DFT results

* Cu2NiO3 (space group C2/c): DFT-r2SCAN net spin moment 0.00 Bohr magnetons per atom
* Ba2SrCl6 (space group P-62m): r2SCAN+rVV10 mass per unit volume 3.88 g cm⁻³, energy above the lowest-energy combination of other phases -4 meV atom⁻¹, atomisation energy per atom 4.59 eV atom⁻¹
* NaGa4 (space group I4/mmm): DFT-r2SCAN formation enthalpy -0.18 eV atom⁻¹
* CdO (space group F-43m): r2SCAN+rVV10 formation enthalpy -1.18 eV atom⁻¹; vs measured: CdO (NaCl structure, Fm-3m): formation enthalpy = -61 kcal/mol